Computed values

RPBE on r2SCAN+rVV10 geometries run on one W atom on free-standing monolayer 1H-WSe2 with a vacancy of one W and all its six Se neighbours (remark: not checked against measurements; the empty opening is metastable; leaving the opening costs more) finished: Eb for penetration through the sheet, from the landing site = 0.95 eV
PW6B95-D3(BJ)//ωB97X-D3(BJ) run on gas-phase reaction H2O + SiH(OSiH3)3 → H2 + Si(OH)(OSiH3)3, second reactant: a molecular model of a hydride; surface modeled: silica (remark: not checked against measurements) finished: ΔH‡(298 K) relative to separated reactants on the singlet surface = 134.4 kJ mol⁻¹
ωB97M-V//ωB97X-D3(BJ) run on product adduct in the gas-phase ligand-exchange reaction of IrF₆ with Al(CH₃)₃ to give Ir(CH₃)F₅ and Al(CH₃)₂F, quartet (remark: not checked against measurements; strong spin-orbit coupling is left out) finished: enthalpy relative to the separated reactants at 298 K = -516.3 kJ mol⁻¹
PBE0-D3(BJ)/SMD//B3LYP-D4 run on Ge–Si bond cleavage in GeH₂(SiH₃)-SiH₃ (SiGe cluster model) by two HF molecules in aqueous solution, 3 further explicit waters, etchant at 1 mol/L, its parts already together, direct path with no adduct (remark: this method missed its lab check; the change with temperature is unreliable; ωB97M-V's barriers for Ge and SiGe are far above those from measured etch rates) finished: lg(k/s⁻¹) per bond from Eyring theory at 80 °C and c(preassociated etchant) = 1 mol/L = -15.3
GGA-PBEsol run on boron arsenide (#216), in tension along [111], other stresses relaxed (remark: the same calculation in r2SCAN missed its lab check) finished: theoretical tensile strength, taken at the first true-stress peak = 29.3 GPa
ωB97M-V//ωB97X-D3(BJ) run on gas-phase dissociation Mo(NtBu)2(NMe2)2⁻ → Mo(NtBu)2(NMe2)⁻ + NMe2 (remark: not checked against measurements) finished: 0 K dissociation energy = 2.39 eV
r²SCAN run on a-InGaZnO₄ cooled at a rate of 270 × 10¹² K/s, O atom (bonded to 2 In, 1 Ga and 1 Zn; to 1 In, 1 Ga and 1 Zn without the defect; 2.89 Å from the defect) at an O vacancy holding one H (charge +1; as H on metal; the missing O was bonded to 2 In and 2 Ga; nearest metals Ga at 1.9 Å, In at 2.2 Å, Ga at 2.6 Å, In at 2.8 Å and In at 3.5 Å) (remark: such values missed their lab check; a learned potential made the glass) finished: ¹⁷O QCC (C_Q) = -3.58 MHz, EFG asymmetry parameter η = 0.64
harmonic transition-state theory on rev-vdW-DF2 run on the reaction RuCl2(CO)3* + H* → RuCl(CO)3* + HCl* on Ru(0001) (remark: this method missed its lab check on barriers; only an estimate, as no saddle converged) finished: log10(kf/s⁻¹) at 200 °C, per site at unit coverages = -5.7, log10(kf/s⁻¹) at 300 °C, per site at unit coverages = -2.4, log10(kf/s⁻¹) at 400 °C, per site at unit coverages = -0.1, log10 of the backward rate constant in site⁻¹ s⁻¹ at 300 °C and unit coverages = 7.2
r²SCAN run on an extra Cu atom in amorphous Zr41Si11N48, relaxed from the largest voids, mean over sites (remark: a learned potential made the glass) finished: Bader charge of Cu at its equilibrium site = 0.02 e, volume assigned to copper at rest by Bader partitioning of the charge density = 15.0 Å^3, magnetic moment of Cu at its equilibrium site = 0.0 μB, distance from Cu to its nearest neighbor at rest = 2.00 Å
r2SCAN+rVV10 on rescaled r2SCAN geometries run on palladium (#225), Cl–vacancy complex, vacancies in equilibrium, under 1 bar of Cl2, if no compound forms (remark: not checked against measurements; run without spin, though r2SCAN would give the crystal moments) finished: common logarithm of the equilibrium Cl-to-host atom ratio in solid solution at 100 °C = -18.0, common logarithm of the equilibrium Cl-to-host atom ratio in solid solution at 400 °C = -11.2, common logarithm of the equilibrium Cl-to-host atom ratio in solid solution at 800 °C = -8.0
PW6B95-D3(BJ)//ωB97X-D3(BJ) run on gas-phase silylation TiCpCl3 + SiH4 → Ti(SiH3)Cl3 + CpH (remark: not checked against measurements) finished: ΔH‡(298 K) relative to separated reactants on the singlet surface = 258.4 kJ mol⁻¹
ωB97M-V//ωB97X-D3(BJ) run on gas-phase dissociation WCl5(OiPr)⁻ → WCl4(OiPr)⁻ + Cl (remark: not checked against measurements; far from the other functionals) finished: 0 K dissociation energy = 3.12 eV